First-principles data

Formula	Symmetry	Functional	Result
Ba3CdTe2O9	P-3m1	DFT (r2SCAN)	n(Ba 5p) per atom summed over filled states 5.9; mean energy of the filled barium 5p states measured from the Fermi level -13.51 eV; n(Cd 4d) per atom summed over filled states 9.9; mean energy of the filled cadmium 4d states measured from the Fermi level -9.12 eV; n(Te 5s) per atom summed over filled states 1.1; mean energy of the filled tellurium 5s states measured from the Fermi level -10.11 eV
Ti2VZnC	No. 123	DFT (r2SCAN)	n(C 2p) per atom summed over filled states 3.5; mean energy of the filled carbon 2p states measured from the Fermi level -3.89 eV
α-lithium uranyl phosphate	No. 2	DFT (r2SCAN)	n(O 2p) per atom summed over filled states 4.7; band center ε_2p − E_VBM of occupied O states -2.51 eV
Y5Sn3	No. 193	DFT (r2SCAN)	n(Y 4d) per atom summed over filled states 2.0; mean energy of the filled yttrium 4d states measured from the Fermi level -1.67 eV; n(Sn 5s) per atom summed over filled states 1.3; mean energy of the filled tin 5s states measured from the Fermi level -7.50 eV; n(Sn 5p) per atom summed over filled states 3.2; mean energy of the filled tin 5p states measured from the Fermi level -2.13 eV
Ti6Fe5Ge	No. 71	DFT (r2SCAN)	n(Ge 4p) per atom summed over filled states 3.4; mean energy of the filled germanium 4p states measured from the Fermi level -3.50 eV
Zr2Co3CuAl2	No. 156	DFT (r2SCAN)	n(Zr 4d) per atom summed over filled states 3.2; mean energy of the filled zirconium 4d states measured from the Fermi level -2.22 eV; n(Co 3d) per atom summed over filled states 7.8; mean energy of the filled cobalt 3d states measured from the Fermi level -2.06 eV; n(Cu 3d) per atom summed over filled states 9.6; mean energy of the filled copper 3d states measured from the Fermi level -3.55 eV
Sc3InCN	No. 164	DFT (r2SCAN)	n(C 2p) per atom summed over filled states 3.4; mean energy of the filled carbon 2p states measured from the Fermi level -1.33 eV; n(N 2p) per atom summed over filled states 4.3; mean energy of the filled nitrogen 2p states measured from the Fermi level -3.97 eV
Hf2Zr4Sn3C3	No. 15	DFT (r2SCAN)	n(Hf 5d) per atom summed over filled states 3.0; n(Zr 4d) per atom summed over filled states 3.0; mean energy of the filled zirconium 4d states measured from the Fermi level -2.90 eV; n(Sn 5s) per atom summed over filled states 1.4; mean energy of the filled tin 5s states measured from the Fermi level -7.76 eV; n(Sn 5p) per atom summed over filled states 2.8